First-principles data

Calculations on NiPt$_3$Te$_4$ (Fmmm) (under biaxial strain of +2% in the (001) plane) with r2SCAN meta-GGA yield a maximum distance from Ni to its first-shell neighbors of 2.521 Å and a relative change in the (001) interplanar spacing of -1.597 %. With rVV10, we obtain for Au$_2$Ge$_3$ (P6$_3$/mmc) a ΔH$_f$ of 0.1 eV/atom. Calculations on Co3Ni3Ge2Si4 (Pm) (+3.38% shear strain between [100] and [010]) with DFT (PBEsol) yield a theoretical bandgap energy of 0.0 eV. Experimentally, Pd (Fm-3m) has a shear modulus of 43 GPa (polycrystal, 298 K, coarse-grained, ultrasonic), a Young's modulus of 123 GPa (fcc), a Poisson's ratio of 0.39 (fcc) and a longitudinal speed of sound of 4.57 km/s (ultrasonic). Calculations on face-centered cubic Pd with r2SCAN meta-GGA yield a Fermi velocity averaged over the Fermi surface of 2.928 10⁵ m/s, an isotropic shear modulus μ (Hill approximation) of 41.35 GPa, a VRH Young's modulus of 115.5 GPa, a structural energy difference relative to the P63/mmc form of -14.95 meV atom⁻¹, a Poisson's ratio (Hill) of 0.396 and an aggregate compressional wave velocity V$_P$ of 4.521 km/s. Calculations on CoPtBr$_6$ (C2/m) (AFM, alternating (010) planes) with r2SCAN meta-GGA (remark: doubtful: it includes the strain energy of another functional's geometry) yield an energy difference ΔE relative to the calculation started from ferromagnetic (FM) order of -2.77 meV per Co atom. With DFT (PBEsol), we obtain for Fe$_2$PdAlC (P4/mmm) a ΔH$_f$ of -0.1 eV/atom. With PET-OMat-S (machine-learned potential), we obtain for BaYGe$_2$ (Cmcm) a ΔH$_f$ of -0.7 eV/atom. Calculations on LiAlSnPbO$_6$ (R3) with DFT-LDA yield an electron band mass of 0.31 m₀. Calculations on GaSiO$_3$ (P$\bar{3}$1m) (+2.25% [1$\bar{1}$00]/[0001] shear strain) with DFT (PBEsol) yield an electron band mass of 0.39 m₀. With DFT (PBEsol), we obtain for Zr$_2$Co$_2$GeSb (I$\bar{4}$2d) a theoretical bandgap energy of 0.0 eV. Calculations on Na$_4$Si$_3$Ge (Pmm2) with PET-OMAD-S (machine-learned potential) yield a volume of 24 Å³ per atom. With PBEsol+SOC, we obtain for Ni$_3$Mo$_2$Al (P4/mmm) an electronic density of states near the Fermi level (within about 0.2 eV) of 0.830 states/eV per atom. With r2SCAN meta-GGA, we obtain for BaScCuSe3 (Cmcm) (+3% uniaxial strain along [100], other dimensions held) an electron band mass of 0.71 m₀. Calculations on Ti$_6$Y$_2$N (P$\bar{3}$m1) (pressurized to 4.5 GPa) with DFT-LDA yield an electronic density of states near the Fermi level (within about 0.2 eV) of 1.169 states/eV per atom. Calculations on RuAg$_2$O$_2$F$_4$ (C2/m) with r2SCAN meta-GGA yield a volume of 15 Å³ per atom. Calculations on Ba$_2$HfSe$_4$ (I4/mmm) with r2SCAN meta-GGA yield a volume of 31 Å³ per atom. With DFT-LDA, we obtain for TiVS2 (P312) (remark: doubtful: it includes the strain energy of another functional's geometry) a relative energy vs. P$\bar{3}$1m ordering of -4.758 meV atom⁻¹. With HSE06 hybrid DFT, we obtain for NiPdAuZn3 (I4/mmm) (+1.5% biaxial strain in the (110) plane, other dimensions held) an electronic density of states near the Fermi level (within about 0.4 eV) of 0.240 states/eV per atom, an E(ε) − E(0) of 5.839 meV atom⁻¹ and a mean in-plane stress (negative in compression) of 4.320 GPa. With LDA (VWN), we obtain for CsMnO$_2$ (Fd$\bar{3}$m) an electronic density of states near the Fermi level (within about 0.2 eV) of 0.401 states/eV per atom, a degree of spin polarisation around E$_F$ of 45.01 % and a maximum local spin moment of 3.259 μB. With DFT (PBEsol), we obtain for La12In3Al (P4/mmm) a C$_{33}$ of 63.93 GPa, a C$_{44}$ of 28.03 GPa, a Poisson's ratio (Hill) of 0.284, an aggregate compressional wave velocity V$_P$ of 3.231 km/s, a transverse sound velocity v$_t$ of the polycrystalline aggregate of 1.775 km/s and a θ$_D$^el of 189.1 K. With revPBE0, we obtain for BiNS2F6 (Cmmm) (+0.75% shear strain between [100] and [010]) a theoretical bandgap energy of 3.7 eV. In experiments on unstrained MgSiO3 (enstatite, Pbca), the band gap is 8.8 eV (300 K, normal-incidence specular reflectance). Calculations on high-pressure clinoenstatite (MgSiO3) (C2/c) (+1% biaxial strain in the (100) plane) with HSE06 hybrid DFT yield a theoretical smallest direct gap of 6.620 eV and a median energy of optical excitations of 14.69 eV. Calculations on La3Pd4Zn4 (Immm) with r²SCAN+D3(BJ)-ATM+SOC (remark: doubtful: it includes the strain energy of another functional's geometry) yield a ΔH$_f$ of -0.7 eV/atom. Calculations on chalcopyrite MgSiP$_2$ (uniaxially strained by -0.5% along [100]) with HSE06 hybrid DFT yield an electron band mass of 0.34 m₀.